Computed values

compound  system  theory  remark  result
RhCl(PF3)2* → Rh(PF3)2* + Cl* on Rh(211) with 5.6 × 10¹⁴ Cl atoms/cm² present beforehand  1.78 nm² cell  RPBE//rev-vdW-DF2  a bond is so stretched that an adsorbate may be little more than its pieces; an adsorbed state may be short-lived; it may split as it lands; the saddle has no imaginary mode on a rigid slab  intrinsic activation energy of the surface step, from the adsorbed reactant 0.14 eV
reaction N2H4* → 2 NH2* on Mo(110) precovered with 1.1 PhMe per nm²  1.75 nm² cell  rev-vdW-DF2  this method missed its lab check on clean surfaces' barriers  intrinsic activation energy of the surface step, from the adsorbed reactant 0.27 eV; Ea,rev (from separately adsorbed products) 2.97 eV
bond-breaking step HCOOH* → COOH* + hydrogen adatom on ruthenium (0001) with a preadsorbed PF3 density of 2.9 nm⁻²  1.02 nm² cell  rev-vdW-DF2  this method missed its lab check on clean surfaces' barriers  intrinsic activation energy of the surface step, from the adsorbed reactant 0.35 eV; Ea,rev (from separately adsorbed products) 0.97 eV; TS energy shift, covered minus clean surface, gas-referenced 0.01 eV